Computed values

SrScAlTeSe₃ (Aem2); r²SCAN; E_f -1.6 eV/atom
ZnH2CdO2Cl2 (P3m1); r²SCAN; E_f -1.3 eV/atom
NaK₂P (Fm-3m); r²SCAN; E_f -0.2 eV/atom
Li₄CaP₂ (R-3m); PET-OMat-S+D3(BJ) (machine-learned potential); E_f -0.9 eV/atom
YScAg₂Ge₂ (P3m1); SevenNet-l3i5 (machine-learned potential); E_f -0.6 eV/atom
ordered CdSe₀.₂Te₀.₈ (I-4); r2SCAN+rVV10; E_f -0.6 eV/atom
SrLi₂Te₂ (I4/mmm); PET-OMAD-S (machine-learned potential); E_f -1.2 eV/atom
In₃Al₂As₂Sb₃ (R3m); SevenNet-0+D3(BJ) (machine-learned potential); E_f -0.1 eV/atom
ordered Mg₀.₂₅Hg₀.₇₅Se (P-43m); r²SCAN; E_f -0.5 eV/atom
AlSe (R3m); r2SCAN+D3(BJ); E_f -0.8 eV/atom
Sn3N4 (R-3m); PET-OMAD-S (machine-learned potential); E_f 0.3 eV/atom
NiSnO₃ (R-3); r2SCAN+rVV10; E_f -1.6 eV/atom
Hf₂TiRh₉ (P-3m1); GAM; E_f -0.6 eV/atom
VTa (Cmmm); r2SCAN+D3(BJ)-ATM; E_f 0.1 eV/atom
As₄O₂Se₃S (P1); LDA (remark: doubtful: it includes the strain energy of another functional's geometry); E_f -0.5 eV/atom
Li2SrPbP2 (P-3m1); HSE06; E_f -0.7 eV/atom